{"formula": "Au5Cu3Sn8", "sg": "P-3m1, trigonal", "case": "Si_Sn defect (site 4 of 4), 1 out of 24", "xc": "PET-MAD-S 1.6 (machine-learned potential)", "substitution energy [eV]": 0.72}
{"formula": "Cs2AgNbS4", "sg": "P-1, triclinic", "case": "Cd_Ag defect, 1 out of 4", "xc": "DFT (PBEsol)", "remark": "doubtful: it relaxed to a cell whose proportions differ from the given one's by over 8%", "substitution energy [eV]": 0.86}
{"formula": "Hf4ZnN3", "sg": "P6_3/mmc, hexagonal", "case": "F_N defect (site 2 of 2), 1 out of 18", "xc": "r2SCAN meta-GGA", "remark": "doubtful", "substitution energy [eV]": 1.39}
{"formula": "wolframite-type ScTaO4", "sg": "P2/c", "case": "Sn substituting for Sc, 1 in 4", "xc": "r2SCAN meta-GGA", "substitution energy [eV]": 7.04}
{"formula": "rock-salt lead selenide", "case": "Gd_Pb defect, 1 out of 16", "xc": "HSE06 hybrid DFT", "remark": "doubtful: it includes the strain energy of another functional's geometry", "substitution energy [eV]": -2.83}
{"formula": "BaCu2O2", "sg": "I4_1/amd, tetragonal", "case": "Sr_Ba defect, 1 out of 6", "xc": "r2SCAN meta-GGA", "substitution energy [eV]": -0.09}
{"formula": "HfTi3As2P2", "sg": "P3m1, trigonal", "case": "C_P defect (next to 6 Ti), 1 out of 8", "xc": "r2SCAN meta-GGA", "substitution energy [eV]": 1.38}
{"formula": "Ti3RuCoCu", "sg": "P4mm, tetragonal", "case": "W_Ti defect (next to 4 Co, 4 Ru and 6 Ti), 1 out of 12", "xc": "DFT-LDA", "remark": "doubtful: it includes the strain energy of another functional's geometry", "substitution energy [eV]": 1.61}
{"formula": "SnGe3", "sg": "Cm, monoclinic", "case": "P_Ge defect (site 4 of 12), 1 out of 36", "xc": "r2SCAN meta-GGA", "substitution energy [eV]": 0.66}
{"formula": "Sn2GeSi", "sg": "P-6m2, hexagonal", "case": "Sb_Si defect, 1 out of 8", "xc": "optB86b-vdW", "remark": "doubtful: it includes the strain energy of another functional's geometry", "substitution energy [eV]": 0.27}
{"formula": "ZrNiB4", "sg": "Cmmm, orthorhombic", "case": "Co_Ni defect, 1 out of 4", "xc": "HSE06 hybrid DFT", "substitution energy [eV]": -0.11}
{"formula": "Y2BiO2", "sg": "I4/mmm", "case": "Zr substituting for Bi, 1 in 5", "xc": "vdW-DF", "remark": "doubtful: it includes the strain energy of another functional's geometry", "substitution energy [eV]": 2.43}
{"formula": "Ca3Pt2In3", "sg": "P31m, trigonal", "case": "Ir_Pt defect, 1 out of 6", "xc": "BLYP", "remark": "doubtful: it includes the strain energy of another functional's geometry", "substitution energy [eV]": 1.24}
{"formula": "Ti3AuH3", "sg": "Pm-3n, cubic", "case": "Bi_Ti defect, 1 out of 12", "xc": "r2SCAN meta-GGA", "substitution energy [eV]": 3.08}
{"formula": "barium iron niobate", "sg": "Fm-3m, cubic", "case": "N_O defect, 1 out of 24", "xc": "r2SCAN meta-GGA", "remark": "not the ground state", "substitution energy [eV]": 4.77}
{"formula": "In4GaP2As3", "sg": "P1, triclinic", "case": "Ge_P defect (next to 1 Ga and 3 In), 1 out of 6", "xc": "r2SCAN meta-GGA", "remark": "doubtful", "substitution energy [eV]": 1.47}
{"formula": "Ba5NbN4F2", "sg": "Amm2", "case": "O substituting for N (4-fold site), 1 in 16", "xc": "DFT (PBEsol)", "substitution energy [eV]": -2.67}
{"formula": "monoclinic Y2O3", "sg": "C2/m", "case": "Ta substituting for Y (site 2 of 3), 1 in 18", "xc": "DFT-LDA", "remark": "doubtful: it includes the strain energy of another functional's geometry", "substitution energy [eV]": 5.08}
{"formula": "La10Ge3As3", "sg": "P-62m, hexagonal", "case": "Si_Ge defect, 1 out of 6", "xc": "MACE-MPA-0 (machine-learned potential)", "substitution energy [eV]": 0.37}
{"formula": "Sc2AlN3", "sg": "Pmmn", "case": "Zr substituting for Sc (site 2 of 2), 1 in 16", "xc": "DFT (PBEsol)", "substitution energy [eV]": 0.14}
{"formula": "AgCd2GaSe4", "sg": "Pm, monoclinic", "case": "Al_Ga defect, 1 out of 4", "xc": "PET-OMat-S (machine-learned potential)", "substitution energy [eV]": -0.62}
{"formula": "Hg3ZnSTe3", "sg": "R3m, rhombohedral", "case": "In_Zn defect, 1 out of 4", "xc": "PBEsol+D3(BJ)", "remark": "doubtful: it includes the strain energy of another functional's geometry", "substitution energy [eV]": 0.48}
{"formula": "Ag2HgSnS2Te2", "sg": "Fmm2", "case": "Pb substituting for Ag, 1 in 8", "xc": "r2SCAN+rVV10", "substitution energy [eV]": 0.33}
{"formula": "Cd5S3Se2", "sg": "Cm", "case": "Te substituting for S (site 1 of 2), 1 in 9", "xc": "r2SCAN meta-GGA", "substitution energy [eV]": 0.68}
{"formula": "Y3TaO7", "sg": "P-1, triclinic", "case": "P_O defect (site 1 of 7), 1 out of 28", "xc": "MACE-MPA-0 (machine-learned potential)", "substitution energy [eV]": 6.39}
{"formula": "Sc2TiInO", "sg": "P4/mmm", "case": "Sn substituting for Ti, 1 in 6", "xc": "r2SCAN meta-GGA", "substitution energy [eV]": 1.24}
{"formula": "Sr2SnO4", "sg": "P42/ncm", "case": "Lu substituting for Sr, 1 in 8", "xc": "HSE06 hybrid DFT", "remark": "doubtful: it includes the strain energy of another functional's geometry", "substitution energy [eV]": 0.46}
{"formula": "BaHfAs2O8", "sg": "P-3, trigonal", "case": "Bi_As defect, 1 out of 6", "xc": "r2SCAN meta-GGA", "remark": "doubtful", "substitution energy [eV]": 3.83}
{"formula": "Nb2AlC MAX phase", "sg": "P6_3/mmc, hexagonal", "case": "Au_Al defect, 1 out of 8", "xc": "r2SCAN+rVV10", "remark": "doubtful", "substitution energy [eV]": 0.82}
{"formula": "NbRhNi4", "sg": "F-43m, cubic", "case": "Cr_Nb defect, 1 out of 4", "xc": "mBEEF", "remark": "doubtful: it includes the strain energy of another functional's geometry", "substitution energy [eV]": 1.67}
{"formula": "6H-BaRuO3", "sg": "P63/mmc", "case": "Ca substituting for Ba (site 2 of 2), 1 in 6", "xc": "BEEF-vdW", "remark": "doubtful: it includes the strain energy of another functional's geometry", "substitution energy [eV]": 0.67}
{"formula": "Ta2WS5Se", "sg": "Cm, monoclinic", "case": "Te_S defect (site 3 of 3), 1 out of 20", "xc": "rVV10", "substitution energy [eV]": 1.50}